| Crystal | System | Theory | Result |
|---|---|---|---|
| [Sr(C2H4NO2)(H2O)7]⁺ in aqueous solution | dodecahedral, singlet, ligand bound by 1 carboxyl O; ligand, in any protonation state: glycinate | ωB97M-V/SMD//B3LYP-D4 with no outer waters | IAO charge on Sr 1.78 e; intrinsic atomic orbital charge on the glycinate ligand -0.72 e; average IAO charge per water ligand -0.01 e; max q_IAO(H) 0.426 e |
| [Sr(NH3)(H2O)8]²⁺ complex in water | tricapped trigonal prismatic, singlet | ωB97M-V/SMD//B3LYP-D4 with no outer waters | IAO charge on Sr 1.77 e; intrinsic atomic orbital charge on the ammonia ligand 0.03 e; average IAO charge per water ligand 0.02 e; max q_IAO(H) 0.421 e |